First-principles data

crystal; case; method; remark; result
isolated slab with 8 metal-atom layers built from bulk P21/c Hf0.5Zr0.5O2 in the (-111) orientation; layer-by-layer Hf/Zr alternation, 4 O per surface exchanged for F (2 F per O) in a 44 Å² cell; r2SCAN+rVV10; "the same calculation in HSE06 missed its lab check; the k-mesh can miss a band edge"; "ionisation energy from the bulk band edge (face with the higher vacuum level) 9.93 eV; E_vac − E_VBM(bulk) on the side with the lower vacuum level 9.61 eV"
unsupported (001) nanosheet comprising 6 cationic layers of orthorhombic Pca21-HfO2; polar axis c, with 1 × (3 O replaced by 2 N) on each face per 26 Å² cell, faces named by its polarization as cut; HSE06 on r2SCAN+rVV10 geometries; "not checked against measurements; the film left that phase as it relaxed, and what it became depends on the search; the k-mesh can miss a band edge"; "ionization potential E_vac − E_VBM at the positively polarized surface 7.62 eV; ionization potential of the negatively polarized surface 6.18 eV; χ (P⁺ surface) 3.79 eV; EA (negative polar face) 2.35 eV; theoretical energy gap (counting any surface states) 3.83 eV"
isolated slab with 8 metal-atom layers built from bulk P21/c ZrO2 in the (-101) orientation; adsorbate density 1 HCl/35 Å² on each face; r2SCAN+rVV10; "not checked against measurements; sensitive to the arrangement of H; the k-mesh can miss a band edge"; "ionization energy averaged over both surfaces 8.04 eV; χ (mean of both faces) 3.90 eV; theoretical energy gap (counting any surface states) 4.14 eV"